First-principles data

AuNSr₂ [Cmcm] | DFT-r2SCAN | calculated electronic band gap 0.0 eV
CaGe(BO<sub>3</sub>)<sub>2</sub> [R-3, No. 148] | DD-r2SCANH with spin-orbit coupling | calculated electronic band gap 8.7 eV
TlCuTe (thallium copper telluride) [P-6m2, No. 187], (10-12) surface plane | r2SCAN+rVV10 | surface formation energy 0.5 J m-2
Ca8H [Fm-3m], no spin | DFT-r2SCAN | cell volume per atom 37 Å^3/atom
HfNi3 [Pmmn], (102) surface, no spin | r2SCAN+rVV10 | work function 4.6 eV
(01-12) Sc<sub>5</sub>SbTe<sub>4</sub> surface [R-3m, No. 166] | DFT-r2SCAN (remark: on (01−12), with the saddle 0.10 eV below the gas) | E<sub>a</sub>(NH<sub>3</sub>(g) dissociative adsorption, r2SCAN) 0.00 eV
Ta<sub>2</sub>PdS<sub>6</sub> (tantalum palladium sulfide) [C2/m, No. 12] | rev-vdW-DF2 | magnetization M 0.0 μB/atom
6R-tantalum disulfide [R3m, No. 160] | r2SCAN+rVV10 | D<sub>calc</sub> 7.00 g cm⁻³ | decomposition energy (negative if stable) 6 meV atom⁻¹ | cohesive energy 6.03 eV/atom | total density of states (TDOS) at E<sub>F</sub> 0.54 per eV per atom; vs measured: TaS2 (hexagonal, P63/mmc): density = 6.86 g/cm³; TaS2 (phase not stated): cohesive energy = 5.87 eV per atom